## Ru3Sc5 (0001) (P6_3/mcm)
DFT-r2SCAN results
remark: on (0001), C next to Ru and Sc, H to Ru
r2SCAN E_act for surface dissociation of CH4 (gas-phase initial state): 0.28 eV
r2SCAN activation energy for dissociation of adsorbed CH4: 0.52 eV
r2SCAN transition-state energy for CH4 dissociation: 0.28 eV

## ScZr3Ru4Te4 (P-43m), (110) surface
DFT-r2SCAN results
remark: on the ScZrRu2Te2 side of (110), C next to Ru and Zr, H to Ru
r2SCAN E_act for surface dissociation of CH4 (gas-phase initial state): 0.29 eV
r2SCAN activation energy for dissociation of adsorbed CH4: 0.54 eV
r2SCAN transition-state energy for CH4 dissociation: 0.29 eV

## Sr20Ge11 (1 1 0) (Amm2)
DFT-r2SCAN results
remark: on (110), C next to Sr, H to Ge and Sr
r2SCAN E_act for surface dissociation of CH4 (gas-phase initial state): 0.72 eV
r2SCAN activation energy for dissociation of adsorbed CH4: 0.87 eV
r2SCAN transition-state energy for CH4 dissociation: 0.72 eV

## Nb6Al2O11 (0001) (P-3m1)
DFT-r2SCAN results
remark: on (0001), C next to Al, H to Al and O
r2SCAN E_act for surface dissociation of CH4 (gas-phase initial state): 0.97 eV
r2SCAN activation energy for dissociation of adsorbed CH4: 1.19 eV
r2SCAN transition-state energy for CH4 dissociation: 0.97 eV

## Cu2Y (10-11) (P6/mmm)
DFT-r2SCAN results
remark: on (10−11), C next to Y, H to Cu and Y
r2SCAN E_act for surface dissociation of CH4 (gas-phase initial state): 0.96 eV
r2SCAN activation energy for dissociation of adsorbed CH4: 1.12 eV
r2SCAN transition-state energy for CH4 dissociation: 0.96 eV

## Sc5Pt3 (P63/mcm), (0001) surface
DFT-r2SCAN results
remark: on (0001), C next to Sc, H to Pt and Sc
r2SCAN E_act for surface dissociation of CH4 (gas-phase initial state): 0.52 eV
r2SCAN activation energy for dissociation of adsorbed CH4: 0.77 eV
r2SCAN transition-state energy for CH4 dissociation: 0.52 eV

## Sn3Y5 (10-10) (P6_3/mcm)
DFT-r2SCAN results
remark: on the Y side of (10−10), next to Y
r2SCAN E_act for surface dissociation of CH4 (gas-phase initial state): 0.34 eV
r2SCAN activation energy for dissociation of adsorbed CH4: 0.57 eV
r2SCAN transition-state energy for CH4 dissociation: 0.34 eV
E_ads(dissociated CH4, adjacent fragments, r2SCAN): -1.48 eV

## Al2VO4 (P4122), (110) surface
DFT-r2SCAN results
remark: on (110), C next to V, H to Al and V
r2SCAN E_act for surface dissociation of CH4 (gas-phase initial state): 0.87 eV
r2SCAN activation energy for dissociation of adsorbed CH4: 1.13 eV
r2SCAN transition-state energy for CH4 dissociation: 0.87 eV

## RhBi4 (Ia-3d), (211) surface
DFT-r2SCAN results
remark: on (211), next to Rh
r2SCAN E_act for surface dissociation of CH4 (gas-phase initial state): 0.73 eV
r2SCAN activation energy for dissociation of adsorbed CH4: 0.92 eV
r2SCAN transition-state energy for CH4 dissociation: 0.73 eV
E_ads(dissociated CH4, adjacent fragments, r2SCAN): 0.49 eV

## Pd11Se10 (1 1 0) (P4/mmm)
DFT-r2SCAN results
remark: on the PdSe side of (110), next to Pd
r2SCAN E_act for surface dissociation of CH4 (gas-phase initial state): 0.90 eV
r2SCAN activation energy for dissociation of adsorbed CH4: 1.05 eV
r2SCAN transition-state energy for CH4 dissociation: 0.90 eV
E_ads(dissociated CH4, adjacent fragments, r2SCAN): 0.62 eV

## Li8GeO6 (10-10) (P6_3cm)
DFT-r2SCAN results
remark: on (10−10), C next to Li, H to Li and O
r2SCAN E_act for surface dissociation of CH4 (gas-phase initial state): 0.73 eV
r2SCAN activation energy for dissociation of adsorbed CH4: 0.88 eV
r2SCAN transition-state energy for CH4 dissociation: 0.73 eV

## SrO (01-12) (R-3m)
DFT-r2SCAN results
remark: on (01−12), C next to Sr, H to O and Sr
r2SCAN E_act for surface dissociation of CH4 (gas-phase initial state): 0.28 eV
r2SCAN activation energy for dissociation of adsorbed CH4: 0.50 eV
r2SCAN transition-state energy for CH4 dissociation: 0.28 eV

## SnIr3Zr2ScTe2 (0 1 0) (Cm)
DFT-r2SCAN results
remark: on (010), C next to Ir and Sc, H to Ir
r2SCAN E_act for surface dissociation of CH4 (gas-phase initial state): 0.30 eV
r2SCAN activation energy for dissociation of adsorbed CH4: 0.58 eV
r2SCAN transition-state energy for CH4 dissociation: 0.30 eV
E_ads(dissociated CH4, adjacent fragments, r2SCAN): -0.60 eV

## Y2PaRu (Pnma), (031) surface
DFT-r2SCAN results
remark: on (031), C next to Y, H to Ru and Y
r2SCAN E_act for surface dissociation of CH4 (gas-phase initial state): 0.55 eV
r2SCAN activation energy for dissociation of adsorbed CH4: 0.73 eV
r2SCAN transition-state energy for CH4 dissociation: 0.55 eV
E_ads(dissociated CH4, adjacent fragments, r2SCAN): -0.72 eV

## Eu3PtCl3 (I4132), (100) surface
DFT-r2SCAN results
remark: on (100), C next to Eu, H to Eu and Pt
r2SCAN E_act for surface dissociation of CH4 (gas-phase initial state): 1.13 eV
r2SCAN activation energy for dissociation of adsorbed CH4: 1.30 eV
r2SCAN transition-state energy for CH4 dissociation: 1.13 eV
E_ads(dissociated CH4, adjacent fragments, r2SCAN): 0.55 eV

## Sr3SbO (1 1 0) (Pm-3m)
DFT-r2SCAN results
remark: on (110), next to Sr
r2SCAN E_act for surface dissociation of CH4 (gas-phase initial state): 0.97 eV
r2SCAN activation energy for dissociation of adsorbed CH4: 1.12 eV
r2SCAN transition-state energy for CH4 dissociation: 0.97 eV